Calculated properties

r2SCAN+rVV10 run on MoS2 6-layer with stacking sequence AbA/BcB/CaC/BcB/CaC/BcB, anion positions in capital letters, lowest atomic plane first finished: interplanar spacing across the van der Waals gap between layers 1 and 2 from the bottom = 3.105 Å, interplanar spacing across the van der Waals gap between layers 2 and 3 from the bottom = 3.095 Å, interplanar spacing across the van der Waals gap between layers 3 and 4 from the bottom = 3.093 Å, interplanar spacing across the van der Waals gap between layers 4 and 5 from the bottom = 3.095 Å, interplanar spacing across the van der Waals gap between layers 5 and 6 from the bottom = 3.106 Å
r2SCAN+rVV10 run on 6-layer WS2 film with stacking AbA BcB AbA CaC AbA BcB, lettered from the bottom, anion positions in capital letters, lowest atomic plane first finished: interplanar spacing across the van der Waals gap between layers 1 and 2 from the bottom = 3.133 Å, interplanar spacing across the van der Waals gap between layers 2 and 3 from the bottom = 3.121 Å, interplanar spacing across the van der Waals gap between layers 3 and 4 from the bottom = 3.120 Å, interplanar spacing across the van der Waals gap between layers 4 and 5 from the bottom = 3.120 Å, interplanar spacing across the van der Waals gap between layers 5 and 6 from the bottom = 3.131 Å
optB86b-vdW run on a 3-layer stack of α-In2Se3-type In2S3 (fourfold side down) in AbBcA BcCaB CaAbC stacking, sites lettered from the bottom, anions in capitals (remark: not checked against measurements; rough, as the gap is nearly or fully closed) finished: interplanar spacing across the van der Waals gap between layers 1 and 2 from the bottom = 2.866 Å, interplanar spacing across the van der Waals gap between layers 2 and 3 from the bottom = 2.864 Å